Calculations on adsorbed SiH₃ on bare Rh(111) (coverage 1.01 per nm², reacted: split into SiH (on Rh) and 2 × H (on Rh), 2 Si-H bonds opened) with RPBE yield a shortest Si(adsorbate)-Rh(surface) bond length of 2.31 angstrom. Calculations on SiF₃ adsorbed on Si-terminated MnP-type RhSi(011) (axes b < a < c) with rev-vdW-DF2 yield a shortest adsorbate-to-substrate Si–Rh bond distance of 2.33 angstrom and a longest F-Si bond length in the adsorbate of 1.62 angstrom.